Computed values

YInCu2O4 in R-3m, 1 + 1 superlattice / LDA+U / mean electron mass 0.44 electron masses
Mg₃NiO₄ in No. 221, +1.5% uniaxial strain along [110] / PBEsol / highest zone-centre vibration of the computed cell 548.3 cm⁻¹ / largest spin moment on one atom 1.286 μB / energy relative to the unstrained cell 1.827 meV/atom / uniaxial stress, positive in tension 4.231 GPa